DFT results

a 5-layer stack of WS2 in AbA BcB CbC BcB AbA stacking (sites labeled bottom to top, uppercase for anions and lowercase for cations) was studied in HSE06 on r2SCAN+rVV10 geometries (remark: not checked against measurements), where its zone-center VBM energy with the top-side vacuum level set to zero equals -5.490 eV, its layer 1 contribution to the VBM (layers counted from the bottom) equals 5 %, its layer 2 contribution to the VBM (layers counted from the bottom) equals 26 %, its layer 3 contribution to the VBM (layers counted from the bottom) equals 38 %, its layer 4 contribution to the VBM (layers counted from the bottom) equals 26 % and its layer 5 contribution to the VBM (layers counted from the bottom) equals 5 %.